Within PBEsol, Ag3 Pb1 (space group Pm-3m) is found to have a bulk modulus of 87 GPa.

Within PBEsol on HSE06 bands + spin-orbit coupling, As1 B2 Sb1 (space group R3m) (+0.75% [0001] uniaxial strain) is found to have an electron mobility at 300 K (mean over directions) of 676.4 cm²/(V s), an electron mobility at 300 K (along the stress) of 718.6 cm²/(V s), an electron mobility at 300 K (across the stress, on average) of 655.4 cm²/(V s), a hole mobility at 300 K (mean over directions) of 3207 cm²/(V s), a hole mobility at 300 K (along the stress) of 1216 cm²/(V s) and a hole mobility at 300 K (across the stress, on average) of 4203 cm²/(V s).

Within PBE, Ge1 Na1 Zn1 (space group P4/nmm) (cell parameters taken from NaAlGe) is found to have a density of states within about 0.2 eV of the Fermi level of 0.400 states/eV per atom.

BeHgS2 (space group P-4m2) was studied in PBEsol, where its density equals 5.943 g/cm³, its mean distance to the nearest neighbour equals 2.237 Å, its lattice constant a equals 3.690 Å, its lattice constant c equals 5.617 Å and its mean distance from the Be site to its 4 nearest neighbours equals 2.141 Å.